When the recoil ejection of O from the surface of fluorinated bixbyite In2O3(111) (3.4 bridging F nm⁻²) (outward normal impulse on the oxygen atom, bound to the surface via 4 indium neighbors and recessed 1.83 Å from the highest atom, recoil energy 8.18 eV, one trajectory in a 1.78 nm² cell at 0 K) is calculated with r2SCAN molecular dynamics, the kinetic energy of the O along the normal (at 5.48 fs) is 7.72 eV, the kinetic energy of the O along the normal (at 11.25 fs) is 6.49 eV, the kinetic energy of the O along the normal (at 16.58 fs) is 4.89 eV, the kinetic energy of the O along the normal (at 24.33 fs) is 2.74 eV, the kinetic energy of the O along the normal (at 34.35 fs) is 1.70 eV and the kinetic energy of the O along the normal (at 46.35 fs) is 1.10 eV.